Hg3(BF4)2F4 (space group P-3c1, no. 165) / HSE06+D3 / magnetic moment per atom 0.00 μ_B/atom
Pt7IrO15F (space group R3, no. 146) / B3LYP / magnetic moment per atom 0.00 μ_B/atom
RbZr5Ta2N8 (space group R-3m) / r²SCAN / magnetic moment per atom 0.00 μ_B/atom
LiNi2Ga3 (space group P4/mmm, no. 123) / r²SCAN / magnetic moment per atom 0.00 μ_B/atom
Cs2PoTeO6 (space group Fm-3m, no. 225) / r²SCAN / magnetic moment per atom 0.00 μ_B/atom
NaB6 (space group Cmmm) / r²SCAN / magnetic moment per atom 0.00 μ_B/atom
NaLiNi2Ga3 (space group R3m, no. 160) / r²SCAN / magnetic moment per atom 0.00 μ_B/atom
VNi (space group P4/mmm, no. 123) / r²SCAN / magnetic moment per atom 0.00 μ_B/atom
AgGaSnF7 (space group Imma, no. 74) / r²SCAN / magnetic moment per atom 0.00 μ_B/atom
BaCaAgIO6 (space group Pc, no. 7) / HSE06 / magnetic moment per atom 0.00 μ_B/atom
kumtyubeite (Ca5Si2O8F2) / r²SCAN / magnetic moment per atom 0.00 μ_B/atom
ThV53 (space group Pm-3m, no. 221) / GGA-PBEsol / magnetic moment per atom 0.00 μ_B/atom
SrPb4Bi5Cu5O10Se5 (space group P4/n) / r²SCAN / magnetic moment per atom 0.00 μ_B/atom
BaZr4Tc2RuSn (space group P4/nmm, no. 129) / r²SCAN / magnetic moment per atom 0.00 μ_B/atom
AlTcSi23O47 (space group P1) / r²SCAN (remark: the magnetic order is undecided) / magnetic moment per atom 0.06 μ_B/atom
Ti5S4 (space group I4/m, no. 87) / r²SCAN / magnetic moment per atom 0.00 μ_B/atom
LiCuO2 (space group Pnma, no. 62) / PBE0 / magnetic moment per atom 0.00 μ_B/atom
LiCu2SbO4 (space group C2/c, no. 15) / r²SCAN / magnetic moment per atom 0.00 μ_B/atom
ZnAl2Te4 (space group P-421m, no. 113) / HSE06 / magnetic moment per atom 0.00 μ_B/atom
Cu2AuPS4 (space group I-4, no. 82) / HSE06+D3 / magnetic moment per atom 0.00 μ_B/atom
Ru7RhB16 (space group Imm2, no. 44) / r²SCAN / magnetic moment per atom 0.00 μ_B/atom
Cs8Co3MnW2Re2N14 (space group P1) / r²SCAN / magnetic moment per atom 0.00 μ_B/atom
GeTe (space group R-3m, no. 166) / r2SCAN+rVV10 / magnetic moment per atom 0.00 μ_B/atom
Cu4Zn2InO8 (space group I4/mmm, no. 139) / r²SCAN / magnetic moment per atom 0.00 μ_B/atom
SiAsS (space group P2/m, no. 10) / HSE06+D3 / magnetic moment per atom 0.00 μ_B/atom
Na2SnGeP2 (space group Pmn21, no. 31) / r2SCAN+rVV10 / magnetic moment per atom 0.00 μ_B/atom
Ti5B2O3 (space group Cmmm, no. 65) / r²SCAN / magnetic moment per atom 0.00 μ_B/atom
Lu15Bi16RhO48 (space group R3, no. 146) / r2SCANh / magnetic moment per atom 0.00 μ_B/atom
Cs7KZr4Ti6Ge6O35Te (space group P1, no. 1) / r²SCAN / magnetic moment per atom 0.00 μ_B/atom
InO(NO3) (space group P-1, no. 2) / rev-vdW-DF2 / magnetic moment per atom 0.00 μ_B/atom
Y3Ga5O12 (space group Ia-3d, no. 230) / r2SCANh / magnetic moment per atom 0.00 μ_B/atom
Cs20As4PoS15F8 (space group Cm, no. 8) / r²SCAN / magnetic moment per atom 0.00 μ_B/atom